Calculated properties

When an O atom (bonded to 1 H at 0.97 Å and 2 In at 2.11 to 2.20 Å; bonded to the added H; 3.0 Å into the amorphous In2O3 from the interface) at an In vacancy with added 3 H (charge 0; 3.4 Å into the amorphous In2O3 from the interface) in a stack of amorphous HfO2 on amorphous In2O3 is calculated with r2SCAN ΔSCF on HSE06 geometries (remark: atoms' shifts narrowly missed their lab check; one small model of the interface; includes a wider rearrangement of the stack), the ΔBE(O 1s) vs. the interior mean of defect-free amorphous In₂O₃ is 1.24 eV.